Compound, System, Method, Remark, Result
amorphous In-Zn oxide (In:Zn = 1:3), "Zn atom (bonded to 4 O; 3.49 Å from the defect) at an O vacancy holding one H (charge -1; as H on metal; the missing O was bonded to 1 In and 3 Zn; nearest metals Zn at 1.5 Å, Zn at 2.0 Å, Zn at 2.1 Å, In at 2.1 Å and In at 3.5 Å)", LAK on r²SCAN geometries, "such values missed their lab check; a learned potential made the glass; it may ionize in a larger cell; metals trap two of the electrons, and in HSE06 such forms are almost never as stable as charge +1", zinc-67 quadrupolar coupling C_Q 20.7 MHz
"InGaZnO4 (amorphous, quench rate = 270 K/ps)", "Zn atom (bonded to 4 O at 1.90 to 2.07 Å), pristine, quenched model 1", r2SCAN, such values missed their lab check; a learned potential made the glass, zinc-67 quadrupolar coupling C_Q -24.5 MHz; quadrupolar asymmetry 0.77
amorphous InGaZnO_x (In/Ga/Zn molar ratio 1/1/4), "Zn atom (bonded to 4 O; 3.23 Å from the defect) at an O vacancy holding two H (charge 0; as two H on metals; the missing O was bonded to 2 Ga and 1 Zn; nearest metals Zn at 1.9 Å, Ga at 1.9 Å, Ga at 2.1 Å, Ga at 3.0 Å and Ga at 3.1 Å)", r2SCAN, such values missed their lab check; a learned potential made the glass; includes a lasting rearrangement of the glass, zinc-67 quadrupolar coupling C_Q 26.3 MHz; quadrupolar asymmetry 0.72
amorphous InGaZnO_x (In/Ga/Zn molar ratio 1/3/6), "Zn atom (bonded to 4 O; 3.36 Å from the defect) at an O vacancy (charge +2; the missing O was bonded to 1 Ga and 3 Zn; nearest metals Zn at 2.2 Å, Ga at 2.5 Å, Zn at 2.6 Å, Zn at 2.7 Å and Zn at 3.4 Å)", LAK on r²SCAN geometries, such values missed their lab check; a learned potential made the glass, zinc-67 quadrupolar coupling C_Q 38.1 MHz